Simulation summary

Compound & System & Theory & Remark & Result \\
\hline
amorphous In-Ga-Zn-O (In:Ga:Zn = 10:1:1) & O atom (bonded to 3 In at 2.00 to 2.15 Å), sample 1, generated by quenching, no defect introduced & LAK on r2SCAN geometries & such values missed their lab check; a learned potential made the glass & ¹⁷O QCC (C_Q) 4.50 MHz \\
vitreous ZrO2 & one Ne atom, guest in the most stable position of one cell, its centre 2.32 Å from the nearest atom of the empty glass, nearest guest–host pair Ne–O at 2.48 Å & r2SCAN+rVV10 & not checked against measurements; a learned potential made the glass & incorporation energy relative to the isolated gas species (negative if bound) 0.23 eV; zero-point vibrational energy (ZPVE) correction to the solution energy 0.03 eV \\
the gas-phase dissociation BCl(NEt2)⁻ → B(NEt2) + Cl⁻ & - & ωB97M-V//ωB97X-D3(BJ) & not checked against measurements & E_diss at 0 K 0.74 eV \\
elementary step COH* + * → OH* + C* on Co(0001) & - & rev-vdW-DF2 & - & length of the breaking C-O bond in the transition state 2.01 angstrom; modulus of the imaginary harmonic frequency of the transition structure on a rigid slab 278 cm⁻¹; net charge on the adsorbate at the saddle point (Bader partitioning) -0.87 e; ΔZPE‡ (forward) -0.05 eV \\
bare Ge(100) in the p(2×2) buckled-dimer reconstruction & N atom (in C9H24HfN3; bonded to 2 C and Hf, and to Ge of the surface; one of 2 alike) of the adsorbed product of the step Hf(NEtMe)4 → Hf(NEtMe)3* + NEtMe*, adsorbed at a surface density of 0.78 × 10¹⁴ per cm² & HSE06 ΔSCF on r2SCAN+rVV10 geometries & not checked against measurements; the product may have lower forms & N 1s BE shift with respect to N attached to 2 C and one Hf in gas-phase tetrakis(ethylmethylamino)hafnium 0.85 eV \\
rutile-structured TiO2 with Ba-for-Ti and F-for-O substitutions (1 and 2, respectively, per 16-f.u. supercell) & lowest in energy of the configurations sampled, zero-stress P1 structure, undistorted rutile axes a ≤ b, monodomain at 0 K with strain held fixed & DFT (PBEsol) & the same calculation in r2SCAN+rVV10 missed its lab check; the rutile cell is partly reconstructed; the rutile cell can't hold a distortion that may lower it; the cell is polar, so this may be a frozen ferroelectric's response; undoped rutile TiO2 comes out much too soft & large-signal permittivity along c over ±1 MV/cm 181; dielectric polarization induced by a c-axis bias of 1 MV/cm of the stiffer polarity 15.65 μC/cm2; energy-storage density W at E = 1 MV/cm (E ∥ c, stiffer polarity) 7.55 J/cm³; electric polarisation induced by a 1 MV/cm field in the more polarisable sense of the c axis 16.14 μC/cm2; energy storage density at 1 MV/cm in the softer direction along the c axis 8.17 J/cm³ \\
gas-phase dissociative ionization e⁻ + Ti(NH2)(NMe2) → Ti(NH2)⁺ + NMe2 + 2 e⁻ & - & CCSD(T)//ωB97X-D3(BJ) & not checked against measurements; a structure keeps a stray imaginary mode & thermochemical threshold at 0 K 10.10 eV \\
OH-terminated amorphous HfO2 (6.7 OH nm⁻²) & reaction O-H* + Hf(MeCp)2Me2 → O-Hf(MeCp)Me2* + MeCpH (Hf(MeCp)2Me2 = dimethylbis(methylcyclopentadienyl)hafnium) at a full inhibitor layer of bis(dimethylamino)dimethylsilane (bound by SiMe2(NMe2)2 + H* → SiC4H12N* + C2H7N; 1.7 per nm²), A = 1.19 nm², P = 10 Pa & transition-state theory on optB88-vdW//r2SCAN+rVV10 & not checked against measurements; a higher saddle may lie on the way; a surface atom is drawn up, over an unknown barrier; an unconfirmed saddle; crowded by its periodic images; one patch of a glass that a learned potential made; with estimated vibrations & log10 of the forward rate constant from the adsorbed state (s⁻¹) at 250 °C -16.7 \\
inward transport of nitrogen atoms at the (111)-oriented rhodium surface & N overlayer of areal density 10.6 nm⁻² (6 atoms per cell), most weakly held atom penetrating from its optimal site on the surface to its optimal site no more than 2.15 Å beneath it, remainder left adsorbed & r2SCAN+rVV10 + harmonic transition-state theory on rescaled rev-vdW-DF2 geometries and vibrations & not checked against measurements; the slab may have a lower magnetic state; metastable, as a structure with two adatoms bonded lies lower; the saddle leads to a state with a displaced host atom & log₁₀ k (T = 200 °C, k in s⁻¹) 1.7; log₁₀ k (T = 300 °C, k in s⁻¹) 3.7; log₁₀ k (T = 400 °C, k in s⁻¹) 5.0 \\
manganese-doped ZrO2 in the polar Pca2_1 phase, Mn on 3.12% of cation sites with compensating V_O on 1.56% of O sites & zero external stress, one special quasi-random Zr31MnO63 cell, domain-wall-free switching with interchange of the spacer and polar layers & HSE06 on r2SCAN+rVV10 geometries & not checked against measurements & energy barrier to polarisation reversal, ΔEb 39.8 meV per formula unit \\
Cr + La system (two neutral atoms in free space) & most stable electronic state found & scalar-relativistic r2SCAN & - & energy of the HOMO with the atoms 0.7 Å apart -2.65 eV; energy of the HOMO with the atoms 0.8 Å apart -3.89 eV; energy of the HOMO with the atoms 0.9 Å apart -3.02 eV; energy of the HOMO with the atoms 1 Å apart -3.14 eV; energy of the HOMO with the atoms 1.1 Å apart -4.17 eV; energy of the HOMO with the atoms 1.2 Å apart -3.92 eV \\
OH-terminated amorphous SiO2 (4.1 OH nm⁻²) & reaction O-[C8H11O2Si]* + Hf(NMe2)4 → O-Hf(NMe2)3* + [C8H11O2Si]NMe2 (Hf(NMe2)4 = tetrakis(dimethylamido)hafnium) at a full inhibitor layer of trimethoxy(phenyl)silane (bound by SiPh(OMe)3 + H* → SiC8H11O2* + CH4O; 2.1 per nm²), less one molecule per cell,, A = 1.45 nm², P = 10 Pa & transition-state theory on HSE06-D3(BJ)//r2SCAN+rVV10 & not checked against measurements; from a constrained structure, not a true saddle; one patch of a glass that a learned potential made; the reference layer relaxed to a lower form; the slab has a lower form; with estimated vibrations & log10 of the site-normalised net rate (s⁻¹) at 150 °C, parallel reactions not considered -7.9; log10 of the site-normalised net rate (s⁻¹) at 250 °C, parallel reactions not considered -7.2; log10 of the site-normalised net rate (s⁻¹) at 350 °C, parallel reactions not considered -6.8 \\
CH3CH2C(O)CHCHCHCHCH on the (110) surface of molybdenum & - & optB88-vdW//rev-vdW-DF2 & the same calculation in rev-vdW-DF2 missed its lab check & formation energy w.r.t. CH4(g) + H2O(g) + H2(g) 4.47 eV \\
non-crystalline Si3N4 with 4.3 surface NH2 and 4.3 surface NH per square nanometer & tricarbonyl(1,3-cyclohexadiene)ruthenium adsorbed, lateral cell area: 1.16 nm² & r2SCAN+rVV10 & not checked against measurements; one patch of a glass that a learned potential made; the slab has a lower form & molecular adsorption energy, E(surface + molecule) − E(surface) − E(molecule) -0.80 eV \\
12.5 cat.% Al + 6.25 cat.% Ce co-doped tetragonal HfO2 (P42/nmc) with compensating O vacancies on 3.12% of O sites & relaxed lattice parameters and positions (zero stress), one Hf26Al4Ce2O62 SQS, no configurational averaging & DFT (r2SCAN) & not checked against measurements; the tetragonal cell is distorted, and is tetragonal only on average & calculated electronic band gap (counting any defect levels) 2.20 eV \\
the reaction Ru(acac)2(CO)2(g) + 4/3 Al(CH3)3(g) → RuAl(s) + 1/3 Al(acac)(CH3)2(g) + 5/3 CH3CCC(CH3)O(g) + 17/6 CO(g) + 5/2 CH4(g) + 5/6 H2O(g) & acac: acetylacetonate & RPBE//rev-vdW-DF2 & this method missed its lab check, putting depositions too far uphill & reaction energy (electronic) 2.24 eV; thermodynamic driving force as ΔG of reaction at 200 °C, each gas at 1 bar -2.22 eV; thermodynamic driving force as ΔG of reaction at 300 °C, each gas at 1 bar -3.08 eV; thermodynamic driving force as ΔG of reaction at 400 °C, each gas at 1 bar -3.93 eV \\